Crystal, Symmetry, Case, Theory, Remark, Result
Ru in place of one Ti atom 0.2 Å below the Si/Ti-terminated Ti5Si3(0001) surface, -, -, rev-vdW-DF2, this method missed its lab check on pure metals, substitution energy of Ru for Ti relative to bulk Ru and bulk Ti -0.06 eV; energy of the impurity at this site relative to the same kind of site 5.1 Å deep (negative means more stable here) -0.74 eV
amorphous InGaZnO_x (In/Ga/Zn molar ratio 10/1/1), -, "O atom (bonded to 4 In; to 3 In without the defect; 3.56 Å from the defect) at an O vacancy (charge 0; the missing O was bonded to 2 In and 1 Zn; nearest metals In at 1.7 Å, In at 1.9 Å, Zn at 2.1 Å, In at 3.4 Å and In at 3.5 Å)", r2SCAN, such values missed their lab check; a learned potential made the glass; it may ionize in a larger cell, nuclear quadrupole coupling constant C_Q of ¹⁷O 4.86 MHz; asymmetry η_Q of the quadrupole coupling tensor 0.69
"SiF4 on hydroxyl-covered monoclinic HfO2 (-111) with μ1-OH, bridging OH and H2O densities of 2.3, 2.3 and 2.3 nm⁻², respectively", -, 0.76 intact molecules per nm², r2SCAN+rVV10, not checked against measurements; a bond of the surface opens, adsorbate binding energy E_b (more negative = stronger binding) -2.02 eV
a parallel bilayer of BN in Ab Bc stacking, -, "under a vertical pressure of 4 GPa, sites lettered from the bottom, anions in capitals", rev-vdW-DF2, not checked against measurements, "out-of-plane potential difference (top minus bottom, in vacuum) 243.7 mV; interlayer shear mode frequency in the rigid-layer approximation 50.8 1/cm; layer-breathing mode (LBM) frequency for rigid layers 132.9 1/cm; average electrostatic potential at the top-layer atoms relative to the bottom-layer atoms 236.4 mV"
"fluorinated monoclinic ZrO2(-111), with 18.0 F per nm²", -, "etch step *ZrF4 + HCl(g) → *ZrF4-Cl + H (on 1 O) (HCl splitting its H-Cl bond), at a site with one Zr that starts bonded to O at 1.97, O at 1.99, O at 2.24, F at 2.02, F at 2.07, F at 2.16 and F at 2.36 Å, 1.33 nm² cell", r2SCAN+rVV10, "the saddle may be that of another motion; the surface is metastable, as it has a lower form", "transition-state shift in the cell's outward dipole moment, referenced to the surface before the step -0.07 e Å"
gas-phase reaction MnS2⁻ → MnS + S⁻, -, -, ωB97M-V//ωB97X-D3(BJ), not checked against measurements; spin-contaminated, dissociation energy D_0 3.88 eV
Ru(EtCp)2 adsorbed on bare anatase TiO2(101), -, 0.52 intact molecules per nm², rev-vdW-DF2//r2SCAN+rVV10, not checked against measurements, adsorbate binding energy E_b (more negative = stronger binding) -0.74 eV
N vacancy with added F near the interface of pseudomorphic Al0.25Ga0.75N on GaN(0001), -, "1.6 Å deep in GaN, interface 1, Ga-face (0001) GaN/Al0.25Ga0.75N", HSE06, one site in one model, "integrated spin density in charge state 0 0.00 Bohr magnetons; F–Ga bond length, the shortest bond of the F atom, in charge state 0 1.917 Å; IAO partial charge on F (charge state 0) -0.45 e"
gas-phase dissociation AcOEt → OEt + CH3CO, -, parent molecule: ethyl acetate, PBE0-D3(BJ)//ωB97X-D3(BJ), not checked against measurements; a structure keeps a stray imaginary mode, bond cleavage energy at 0 K 4.07 eV
Si dangling bond with two Ge back bonds and one Si back bond near the interface between a HfO2/SiO2 stack and Si0.75Ge0.25(001) strained to the Si lattice constant, -, "0.6 Å into the Si0.75Ge0.25 from interface 4, the lower (001) face of Si0.75Ge0.25 against SiO2, total charge 0, reaction: Si-H → H in one of that atom's back bonds", HSE06, one path at one site in one model; this method missed its lab check, forward activation energy 1.56 eV; reverse barrier 0.22 eV; ΔE_rxn 1.34 eV
InP, -, sodium in an interstitial position, DD-RSH-CAM + a hydrogenic model with r2SCAN's band mass, a lower state may be missing; this method missed its lab check, E(+1/0) - E_VBM 1.45 eV; E_CBM - E(+1/0) 0.00 eV
(001) SnF4, -, "reaction Sn(PMe3)* + 4 F* → Sn vacancy + SnF4(PMe3)(g) at a top Sn atom (originally bonded to 6 F), 1.65 nm² surface cell", ωB97M-V//r2SCAN+rVV10, not checked against measurements; a state may be metastable, desorption energy (E_des) of the etch product 5.31 eV
the reaction Ti(CH3CH(CH3)O)4* → Ti(CH3CH(CH3)O)3(CH3C(CH3)O)* + H* on Al-terminated Al3Ti(110) precovered with 5.9 CH3 per nm², -, 1.87 nm² cell, harmonic transition-state theory on RPBE//rev-vdW-DF2, "the barrier may be too low, as DFT didn't follow the whole path; may be too fast, as any rise to the separated fragments isn't counted", "log10 of the probability of reaction per impinging gas molecule at 300 °C, provided the layer does not block it -67.5"
"Ir(111)-(2×2)-O (θ = 1/4, fcc sites)", -, "C atom (in C14H17Ru; bonded to H, 2 C and Ru; one of 8 alike) of the adsorbed product of the step Ru(EtCp)2 → C14H17Ru* + H* (Ru(EtCp)2 dissociates at a C-H bond of an ethyl's CH3), coverage = 0.98/nm2", PBEsol ΔSCF on r2SCAN+rVV10 geometries, "not checked against measurements; the product may have lower forms; the hole is probably overscreened in this small cell; a charge-transfer final state, so the main line may lie higher", "C 1s binding energy shift relative to C bonded to H, 2 C and Ru in gas-phase Ru(EtCp)2 (1.43, 1.43 and 2.18 Å from its heavy neighbors), with the adsorbate-free surface's work function added 0.14 eV"
pair of neutral Si and Rh atoms in vacuum, -, "lowest potential curve found, separated-atom asymptote set to zero", scalar-relativistic CCSD(T), not checked against measurements, interatomic potential at 0.5 Å 1178.4 eV; interatomic potential at 0.6 Å 672.5 eV; interatomic potential at 0.7 Å 407.5 eV; interatomic potential at 0.8 Å 254.3 eV; interatomic potential at 0.9 Å 158.7 eV; interatomic potential at 1 Å 96.69 eV
Rh2Si, Pnma, "(100) surface, outer planes as cut: Si/Rh/Rh/Rh at depths of 0.0/0.3/1.1/1.3 Å, axes: 5.5 × 3.9 × 7.4 Å", r2SCAN+rVV10//rev-vdW-DF2, not checked against measurements, workfunction 4.78 eV
antipolar orthorhombic (Pbca) ZrO2 with Ba on 3.12% of the cation sites and compensating vacancies on 1.56% of the O sites, -, "clamped to the polar phase's (111) plane at +2% biaxial strain, in its own lowest orientation, one quasi-random Zr31BaO63 cell", HSE06 on r2SCAN+rVV10 geometries, not checked against measurements, "offset of the highest occupied level from that of the polar Pca2_1 film, aligned at the anions -0.04 eV; anion-aligned conduction band edge, with the polar Pca21 film's conduction band edge as zero -0.10 eV"
polar orthorhombic Hf0.5Zr0.5O2 with Ce substituting for 6.25% of the cations, -, "stress-free cell, one SQS of composition Hf15Zr15Ce2O64, uniform +P to -P reversal, polar ↔ spacer layers", r2SCAN+rVV10, another path to the same state is lower, transition-state cell volume normalized per cation site 36.29 Å3; calculated electronic band gap (at the transition state) 2.49 eV
gaseous Ti(OMe)4⁺, -, "doublet, cation of: tetramethoxotitanium", ωB97X-D3(BJ), -, zero-point energy 4.508 eV
free-standing (101) slab of polar orthorhombic (Pca21) Hf0.5Zr0.5O2 with 8 cation layers, -, "P ∥ c, alt. Hf/Zr planes, O swapped for NH on both sides, 1 per side per 37 Å²", r2SCAN+rVV10, not checked against measurements; includes the effect of the field from its faces' net charge, "excess normal force per unit width per face along the 5.04 Å cell edge (positive in tension) -3.27 N/m; surface excess stress per side of the slab, at right angles to the 5.04 Å cell axis (negative if compressive) 1.65 N/m; magnitude of the excess shear stress per face along the 5.04 Å cell edge 0.35 N/m"
gas-phase dissociation InH(NMe3)⁻ (in loosely held pieces) → In(NMe3)⁻ + H, -, -, ωB97M-V//ωB97X-D3(BJ), not checked against measurements; the ion is at best metastable; a dipole-bound anion wouldn't show in this basis, dissociation energy D_0 2.56 eV
"Si(100)-(2×1), with one H on each dimer atom", -, "reaction Si-H* + GaMe3 → Si-GaMe2* + CH4 (ligand exchange on a hydrogen-ended surface), 1.18 nm² cell", HSE06-D3(BJ)//r2SCAN+rVV10, not checked against measurements, "transition-state energy relative to the adsorbed state 1.08 eV; E_TS − E(separated reactants) 0.53 eV; reverse activation barrier measured from the adsorbed final state 1.78 eV; maximum uphill energy along the full pathway through desorption, from any state to any later one 1.08 eV"
an O vacancy near the interface of Al2O3 on Si(001), -, "5.4 Å into the amorphous Al2O3 from interface 1, the upper (001) face of Si against Al2O3, at a site bonded to 4 Al", TASK, one site in one model; one charge is only metastable; not converged with the cell's size; a lower structure may be missing; the same calculation in HSE06 missed its lab check, energy of the +2/+1 charge transition level above the valence-band maximum of silicon 1.99 eV; energy of the +2/0 charge transition level above the valence-band maximum of silicon 1.70 eV
"NH2/NH-terminated a-Si3N4 (4.3 NH2 nm⁻², 4.3 NH nm⁻²)", -, "C atom (in C6O6W; bonded to O and W, and to N of the surface) of reacted W(CO)6 (inserted into a surface Si-N bond), coverage = 0.86/nm2", r2SCAN on r2SCAN+rVV10 geometries, "one small patch, and a learned potential made the glass; the surface is metastable, as it has a lower form; other products may be lower", atoms-in-molecules (AIM) charge on C in the ground state 1.03 e
clean (100) surface of MgO, -, "reaction Mg* + CH3SH(g) → Mg(SCH3)* + H* (on O) at a top Mg atom (originally bonded to 5 O), 1.41 nm² surface cell", rev-vdW-DF2//r2SCAN+rVV10, not checked against measurements, ΔE of ligand uptake -0.36 eV
"clean Ge(001)-2×1, strained by −3.0% in its plane", -, "reaction SiH4(g) → SiH3* + H* (dissociative adsorption) at the two atoms of one dimer (bare Ge and bare Ge), 2.41 nm² cell", transition-state theory on r2SCAN+rVV10, this method missed its lab check on barriers, "base-10 logarithm of the per-site rate (s⁻¹, per free site) of barrier crossing from the gas at 1 Torr and 300 °C 0.5; base-10 logarithm of the per-site rate (s⁻¹, per free site) of barrier crossing from the gas at 1 Torr and 400 °C 0.9; base-10 logarithm of the per-site rate (s⁻¹, per free site) of barrier crossing from the gas at 1 Torr and 500 °C 1.3; log10 k_ads→TS (k in s⁻¹) at 300 °C 7.0; log10 k_ads→TS (k in s⁻¹) at 400 °C 7.7; log10 k_ads→TS (k in s⁻¹) at 500 °C 8.2"
gas-phase ion-pair formation e⁻ + SiMe3(OMe) → SiMe2(OMe)⁺ + CH3⁻ + e⁻, -, -, CCSD(T)//ωB97X-D3(BJ), not checked against measurements, thermodynamic threshold energy at 0 K 9.92 eV
amorphous organosilicate dielectric (SiCOH) averaging 0.67 methyl groups per silicon atom (simulated as Si27C18O45H54), -, "one NO molecule, single-cell bottleneck, center-to-nearest-atom distance 1.58 Å in the pristine glass, closest approach 2.47 Å between O and H", rev-vdW-DF2 on r2SCAN+rVV10 geometries, not checked against measurements; the glass is a bond-switching model; the search can miss sites where the gas takes an electron or reacts, "overall permeation barrier along the optimal minimum-energy path (MEP) through the glass, referenced to the isolated gas species 0.16 eV; overall diffusion barrier along the optimal minimum-energy path (MEP) through the glass, referenced to the lowest-energy site 0.46 eV"
"amorphous SiO2 with 4.1 OH per nm², carrying the product of Ru(chd)(CO)3 → Ru(chd)(CO)2* + CO", -, "reaction Ru(chd)(CO)2* + H2 → Ru(chd)(CO)(H2)* + CO (with the co-reactant's H-H bond parted), 1.45 nm² cell", HSE06-D3(BJ)//r2SCAN+rVV10, not checked against measurements; a higher saddle may lie on the way; one patch of a glass that a learned potential made; the precursor's own reaction is doubtful; the slab has a lower form, ΔE‡ (from the adsorbed state) 1.37 eV; energy of the transition state with respect to the separated reactants 1.34 eV; largest E_a from a path minimum 1.70 eV
reaction Ni(Cp)* → Ni* + (Cp)* on Ni/Si-terminated NiSi(111), -, -, rev-vdW-DF2, this method missed its lab check, activation barrier relative to the adsorbed reactant 1.06 eV
aluminum interstitial migrating along the Σ5 (310)[001] symmetric tilt boundary in a bicrystal of CsCl-type NiAl, -, -, RPBE, "not checked against measurements; a path might leave an antisite behind; may depend on the cell's width; the defect's lowest form includes an antisite, and might come apart", "lowest activation energy for migration along the boundary minus that in the bulk 0.75 eV; migration barrier in the easiest direction minus the bulk's, plus the segregation energy -3.31 eV"
"reaction Ga(OH)2(H2O)-OGa(OH)2(H2O) + CH3COOH (aq, Ga-O cleavage, Ga2O3 cluster model)", -, "plus 3 explicit H2O, etchant conc. 1 M, route beginning with attachment of the incoming group to the metal", r2SCAN-D4/SMD//B3LYP-D4, "this method missed its lab check; the metal has fewer neighbors than in many solids, so may react far more easily than its film; the metal may hold too few waters; ωB97M-V's barriers on metals are below measured ones; forms with a further bridge, which can be much lower, were left out", activation free energy at 25 °C (largest rise from the reactants or any earlier minimum) 42.7 kJ mol⁻¹; lg(k/s⁻¹) per bond from Eyring theory at 25 °C and c(etchant) = 1 mol/L 5.3